Simulation summary

Formula  Functional  Remark  Static dielectric constant ε0
Ta₀.₅₈Ge₀.₃₁Al₀.₁₁O₂.₂₃ glass  r²SCAN  a learned potential made the glass  13.4
Zr₀.₅₄Hf₀.₃₈Ba₀.₀₈O₁.₉₂ glass  r²SCAN  a learned potential made the glass  21.1
Ge₀.₃₁Te₀.₂₈Se₀.₂₂As₀.₁₉ glass  r²SCAN  a learned potential made the glass  16.8
amorphous Si95Ca5 oxynitride with 52% N  r²SCAN  a learned potential made the glass  7.24
indium tin oxide glass (Sn/(In+Sn) = 0.25)  r²SCAN  a learned potential made the glass  16.3
Nb₀.₅Pb₀.₅O₁.₇₅ glass  r²SCAN  a learned potential made the glass  26.9
Si₀.₆₂Al₀.₂₃B₀.₀₉La₀.₀₆O₁.₈₁ glass  r²SCAN  a learned potential made the glass  5.37
amorphous As21S79  r²SCAN  a learned potential made the glass  5.96
amorphous Si53Y25Ti22 oxide  r²SCAN  a learned potential made the glass  9.77
B₀.₇Mg₀.₂₂Si₀.₀₈O₁.₄₃ glass  r²SCAN  a learned potential made the glass  4.98
silicon magnesium oxynitride glass (Si₀.₅₄Mg₀.₄₆O₀.₇₂₂N₀.₅₄₅)  r²SCAN  a learned potential made the glass  9.06
B₀.₅₈Na₀.₃Ba₀.₁₂O₁.₁₄ glass  r²SCAN  a learned potential made the glass  6.82
Al₀.₇₇Si₀.₁₈Zr₀.₀₅Ox glass  r²SCAN  a learned potential made the glass  8.46
Al₀.₆Sr₀.₄O₁.₃ glass  r²SCAN  a learned potential made the glass  10.0
Al₀.₇₃Ta₀.₂₂Sc₀.₀₅O₁.₇₂ glass  r²SCAN  a learned potential made the glass  10.8
silicon strontium boron oxynitride glass (Si₀.₆₇Sr₀.₂₄B₀.₀₉O₁.₂₄₇N₀.₃₁₂)  r²SCAN  a learned potential made the glass  6.94